Computed values

formula & system & method & remark & isotropic ²⁷Al hyperfine coupling a [MHz] & axial ²⁷Al hyperfine coupling b (A∥ = a + 2b) [MHz] \\
\hline
alpha-Al$_2$O$_3$ & Mo-on-Al substitution, charge -1, spin 1, about C3 symmetry, nucleus: Al with 6 O at 1.85 to 2.00 Å, 3.57 Å from the atom with the most spin, mean of 3 alike & PBEsol on HSE06 geometries & the isotropic part lacks core polarization & 8.28 & 0.70 \\
Al1 N1 & complex of a Si-on-Al substitution and a vacancy on the Al sublattice, charge 0, spin 1, about C1 symmetry, nucleus: Al with 4 N at 1.86 to 1.92 Å, 5.03 Å from the atom with the most spin & DD-PBE0 on HSE06 geometries & the isotropic part lacks core polarization & -14.9 & 0.63 \\